Sn2CdAu [#164], Pb at the Cd position (Pb_Cd), substituted fraction x = 1/9 by r2SCAN+rVV10 (remark: doubtful: it includes the strain energy of another functional's geometry) → substitution energy 0.2 eV
TaHfCN [#1], Bi at the Hf position (Bi_Hf) (site 2 of 3), substituted fraction x = 1/6 by PET-OMat-S (machine-learned potential) → substitution energy 7.3 eV
wurtzite zinc telluride, Mg at the Zn position (Mg_Zn), +0.8% (0001) epitaxial strain, dopant fraction 1/18 by DFT-PBE (remark: doubtful) → substitution energy -0.8 eV
CrTiC2 [#166], Fe at the Cr position (Fe_Cr), substituted fraction x = 1/7 by DFT-PBEsol → substitution energy 1.0 eV
MoSSe [#187], As at the Se position (As_Se), substituted fraction x = 1/8 by optB86b-vdW (remark: doubtful: it includes the strain energy of another functional's geometry) → substitution energy 1.6 eV
AlIn3O6 [#146], Sn at the In position (Sn_In) (site 1 of 3), substituted fraction x = 1/12 by PW91 (remark: doubtful: it includes the strain energy of another functional's geometry) → substitution energy 0.9 eV
Cd2InVAs4 [I-4], Au substituting for Cd (site 2 of 2), 1 in 8 by DFT-PBE → substitution energy 0.8 eV
NiNbSi [#216], Mn at the Nb position (Mn_Nb), substituted fraction x = 1/8 by DFT-PBEsol → substitution energy 0.0 eV
demicheleite-(Br) (bismuth sulfobromide), Hf at the Bi position (Hf_Bi), substituted fraction x = 1/8 by MACE-MPA-0 (machine-learned potential) (remark: doubtful: it includes the strain energy of another functional's geometry) → substitution energy -2.2 eV
Pb2STe [#166], Se at the S position (Se_S), substituted fraction x = 1/7 by PET-OMat-S (machine-learned potential) → substitution energy -0.1 eV
zinc-blende boron phosphide, S at the P position (S_P), substituted fraction x = 1/27 by DFT-PBE (remark: doubtful: it includes the strain energy of another functional's geometry) → substitution energy 1.8 eV
AlGa5PAs5 [#6], Zn at the Ga position (Zn_Ga) (site 1 of 5), substituted fraction x = 1/10 by revPBE (remark: doubtful: it includes the strain energy of another functional's geometry) → substitution energy 0.7 eV
cadmium tin arsenide (CdSnAs2) [#166], Al at the Sn position (Al_Sn), substituted fraction x = 1/7 by optB88-vdW (remark: doubtful: it includes the strain energy of another functional's geometry) → substitution energy -0.5 eV
Ga4AsPSb2 [#6], S at the P position (S_P), substituted fraction x = 1/4 by DFT-r2SCAN → substitution energy 0.4 eV
Sn2CdMgO6 [#146], Sb at the Cd position (Sb_Cd), substituted fraction x = 1/4 by DFT-PBEsol (remark: doubtful) → substitution energy 1.5 eV
ThTc2Si2 [I4/mmm], Ge substituting for Si, under +1.6% of biaxial strain in the (001) plane (on the ordered crystal's own axes), 1 in 10 by MACE-MPA-0 (machine-learned potential) → substitution energy 0.6 eV
Si5GeN8 [#6], C at the N position (C_N) (site 5 of 8), substituted fraction x = 1/16 by DFT-PBEsol → substitution energy 3.8 eV
ScGa2N3 [#186], Si at the N position (Si_N) (next to 3 Ga and 1 Sc), substituted fraction x = 1/24 by vdW-DF-cx (remark: doubtful: it includes the strain energy of another functional's geometry) → substitution energy 4.1 eV
antimony trisulfide (Sb2S3) [#12], P at the S position (P_S) (3-fold site), substituted fraction x = 1/18 by PBE+D3(BJ) → substitution energy 1.4 eV
HfMoC [P31m], B substituting for C (site 1 of 2), 1 in 9 by DFT-PBEsol → substitution energy 0.7 eV
GaInSb2 [#8], Zn at the Ga position (Zn_Ga) (6-fold site), substituted fraction x = 1/8 by DFT-PBEsol → substitution energy 0.2 eV
Ga3Al2As5 [#8], Ge at the Al position (Ge_Al) (site 2 of 2), substituted fraction x = 1/6 by DFT (LDA) (remark: doubtful) → substitution energy 1.6 eV
W3NbS8 [#25], P at the S position (P_S) (site 3 of 4), substituted fraction x = 1/16 by PBE+D3(BJ) → substitution energy 1.9 eV
GeSiC2 [#160], In at the Si position (In_Si), substituted fraction x = 1/7 by SCAN (remark: doubtful: it includes the strain energy of another functional's geometry) → substitution energy 2.0 eV
Ga2InN3 [#119], Ge at the Ga position (Ge_Ga), ε_biaxial = +2%, strain plane (001) in the ordered-cell basis, doping level 1/10 by PET-OMAD-S (machine-learned potential) → substitution energy 0.5 eV
TaPb2ScO6 [#38], In at the Pb position (In_Pb), substituted fraction x = 1/8 by DFT-PBEsol → substitution energy 1.2 eV
Al3Na7O8 [#2], Si at the Al position (Si_Al) (site 2 of 3), substituted fraction x = 1/6 by DFT-PBEsol → substitution energy 0.9 eV
silicon carbide (SiC) [#25], H at the C position (H_C) (next to 4 C), +2.4% (010) epitaxial strain, dopant fraction 1/16 by DFT-PBE → substitution energy 2.0 eV
AlTaB4 [#47], Si at the Al position (Si_Al), substituted fraction x = 1/4 by MACE-MPA-0 (machine-learned potential) → substitution energy 2.2 eV
copper diselenide (CuSe2) [#205], Ni at the Cu position (Ni_Cu), substituted fraction x = 1/8 by DFT-r2SCAN (remark: doubtful: it includes the strain energy of another functional's geometry) → substitution energy -0.5 eV
rutile iridium oxide, F at the O position (F_O), substituted fraction x = 1/16 by DFT-PBEsol (remark: doubtful: it includes the strain energy of another functional's geometry) → substitution energy 0.6 eV
Mg2BeZn2S5 [R3m], As substituting for S (next to 1 Be and 3 Zn), 1 in 20 by DFT-r2SCAN (remark: doubtful: it includes the strain energy of another functional's geometry) → substitution energy 2.9 eV